Simulation summary

Formula & Space group & Case & Functional & Remark & Isotropic ⁹¹Zr HFCC [MHz] \\
\hline
HZO & No. 7 & Ga substituting for Hf next to Y substituting for Hf, polar orthorhombic phase, Hf and Zr in alternate (001) planes, charge -1, spin 1/2, about C1 symmetry, nucleus: Zr with 7 O at 2.02 to 2.27 Å, 2.27 Å from the atom with the most spin & r2SCAN on HSE06 geometries & a lower, rearranged state exists; the isotropic part is numerically unsure by about 3 MHz; the isotropic part lacks core polarization; in a test radical the isotropic part was over 25% off the all-electron value & 5.39 \\
monoclinic ZrO2 & P21/c & Nb on Zr's site next to a vacancy of O, charge -2, spin 1/2, on the O site with 4 Zr at a mean 2.21 Å, about C1 symmetry, nucleus: Zr with 6 O at 2.02 to 2.35 Å, 3.13 Å from the atom with the most spin & PBEsol on HSE06 geometries & hardly checked against measurements for such a metal; the isotropic part is numerically unsure by about 3 MHz; the isotropic part lacks core polarization & 8.06 \\